First-principles data

Compound, System, Method, Remark, "Mean formation energy per adsorbate (0.9 per nm², against CH4(g), NH3(g) and H2(g)) [eV]", "Mean formation energy per adsorbate (1.9 per nm², against CH4(g), NH3(g) and H2(g)) [eV]", "Mean formation energy per adsorbate (2.8 per nm², against CH4(g), NH3(g) and H2(g)) [eV]", "Mean formation energy per adsorbate (3.7 per nm², against CH4(g), NH3(g) and H2(g)) [eV]", "Mean formation energy per adsorbate (4.7 per nm², against CH4(g), NH3(g) and H2(g)) [eV]", "Mean formation energy per adsorbate (5.6 per nm², against CH4(g), NH3(g) and H2(g)) [eV]"
layer of adsorbed N(CH3)2 on Si-terminated HfSi(210) (lattice parameters b < c < a), cell cross-section 1.07 nm^2, RPBE//rev-vdW-DF2, not checked against measurements, 1.94, 1.95, 2.01, 2.04, 2.35, 2.84